Formula & System & Theory & Remark & ¹¹⁵In quadrupole coupling C_Q (eQV_zz/h) [MHz] \\
\hline
amorphous indium zinc oxide with an atomic In:Zn ratio of 1:5 & In atom (bonded to 5 O at 2.09 to 2.22 Å), defect-free, melt-quenched sample 3 & HSE06 on r2SCAN geometries & such values missed their lab check, which had only other elements; a learned potential made the glass & 157 \\